DFT results

tetragonal BaTeS₂ in P-42₁m, tetragonal
functional: DFT (PBE)
elastic constant C33: 55.27 GPa
elastic constant C44: 22.88 GPa
highest zone-centre vibration of the computed cell: 294.9 cm⁻¹
Poisson's ratio (Hill average): 0.216
longitudinal speed of sound in a polycrystal: 3.607 km/s
transverse speed of sound in a polycrystal: 2.171 km/s

hexagonal ordered Be₅Hf₀.₅Zr₀.₅ in P6/mmm, hexagonal
functional: r2SCAN meta-GGA
elastic constant C33: 288.8 GPa
elastic constant C44: 172.8 GPa
highest zone-centre vibration of the computed cell: 735.6 cm⁻¹
energy of mixing from Be5Zr and Be5Hf in the P6/mmm structure: -0.061 meV/atom
Poisson's ratio (Hill average): 0.139
longitudinal speed of sound in a polycrystal: 7.840 km/s

AlB2-type hafnium diboride in P6/mmm, hexagonal
functional: r2SCAN meta-GGA
elastic constant C33: 465.8 GPa
elastic constant C44: 269.6 GPa
Poisson's ratio (Hill average): 0.134
longitudinal speed of sound in a polycrystal: 7.305 km/s
transverse speed of sound in a polycrystal: 4.747 km/s
elastic Debye temperature: 722.9 K
expt.: Poisson's ratio = 0.12 (AlB2 type), Debye temperature = 499 K (calorimetric, low-temperature heat capacity)

trigonal InGaAlN₃ in P3m1, trigonal
functional: DFT (PBE)
elastic constant C33: 339.9 GPa
elastic constant C44: 66.39 GPa
Poisson's ratio (Hill average): 0.277
Vickers hardness (empirical estimate): 12.28 GPa
longitudinal speed of sound in a polycrystal: 6.922 km/s
transverse speed of sound in a polycrystal: 3.845 km/s